First-principles data

compound; symmetry; system; functional; remark; defect formation enthalpy ΔH_f [eV]
Pd₁₅AuSn₄; P4/mmm; neutral antisite Pd on the Sn sublattice (site 2 of 2), 40-atom cell, μ_i = μ_i(pure element); r2SCAN meta-GGA; -; 1.94
Y₄BiTe₃; I4/mmm; neutral Y vacancy (next to 1 Bi and 5 Te), 40-atom cell, μ_i = μ_i(pure element); TM; doubtful: it includes the strain energy of another functional's geometry; 0.74
Pb₂SnS₂Se; P1; neutral Sn interstitial, 36-atom cell, μ_i = μ_i(pure element); HSE06 hybrid DFT; -; 1.78
ZnP₂O₄H₄; Pmma; neutral H vacancy (site 1 of 2), 44-atom cell, μ_i = μ_i(pure element); rVV10; -; 1.53